Computed values

Calculations on Al2Ga3As5 (R3m) with DFT (PBE) yield an a-axis lattice constant of 4.059 Å and a c-axis length of 49.67 Å. With DFT (PBEsol), we obtain for Al4CuRu (R-3m) an a-axis lattice constant of 4.079 Å and a c-axis length of 20.27 Å.